DFT results

1. MgCdZnO3 [P3m1], -0.75% uniaxial strain along [1-100]: WC directional harmonic mean hole mass ⟨1/m_h*⟩⁻¹ 1.084 m_e
2. Ge3Si5 [Cm], +0.75% uniaxial strain along [100]: GFN1-xTB (tight binding) directional harmonic mean hole mass ⟨1/m_h*⟩⁻¹ 0.194 m_e, elastic strain energy 0.495 meV per atom, uniaxial tensile stress (negative in compression) 0.930 GPa
3. KMgSb [P4/nmm, no. 129], -3% (110) biaxial strain: DFT (PBEsol) (remark: doubtful) directional harmonic mean hole mass ⟨1/m_h*⟩⁻¹ 0.520 m_e
4. m-HfO₂, (001) plane strained biaxially by +4.5%, remaining dimensions unchanged: DFT (PBEsol) (remark: doubtful) directional harmonic mean hole mass ⟨1/m_h*⟩⁻¹ 2.401 m_e
5. Ga₅AlAs₆ [C222, no. 21], -2% (001) biaxial strain: DFT (PBE) directional harmonic mean hole mass ⟨1/m_h*⟩⁻¹ 0.080 m_e, elastic strain energy 6.700 meV per atom, mean in-plane normal stress in the tension-positive convention -2.272 GPa
6. BSbO₄ [I4̄, no. 82]: DFT-LDA (remark: doubtful) directional harmonic mean hole mass ⟨1/m_h*⟩⁻¹ 3.370 m_e
7. B4N3P [P-6m2]: r2SCAN+rVV10 directional harmonic mean hole mass ⟨1/m_h*⟩⁻¹ 0.069 m_e
8. NaMnO₂ [P2/c, no. 13]: DFT (PBEsol) (remark: doubtful) directional harmonic mean hole mass ⟨1/m_h*⟩⁻¹ 0.847 m_e